First-principles data

With G0W0 with spin-orbit coupling, we obtain for Al1 As2 Ga1 Se4 Zn4 [C2] a calculated bandgap energy of 2.4 eV.
With r²SCAN, we obtain for Zr3Co4Ge4 [Immm] an average energy of a set of vacancies of 1.91 eV.